DFT results

| formula | functional | remark | standard deviation among sites of the lowest energy barrier for two metal-bonded hydrogen atoms to combine into H₂ in a single hop (charge 0) [eV] | site-to-site spread (one standard deviation) of the lowest elementary-hop barrier from two metal-coordinated H to one metal-coordinated H plus a hydroxyl in the 0 charge state [eV] |
|---|---|---|---|---|
| V_O–2H complex in low-density a-InGaZnO₄ (5.53 g/cm³) | HSE06 (relaxed in HSE06) | a learned potential made the glass; not checked against measurements | 0.34 | 0.67 |